## Ga5NP4 (I-4)
MACE-MPA-0+D3(BJ) (machine-learned potential) results
ΔEf: -0.37 eV atom⁻¹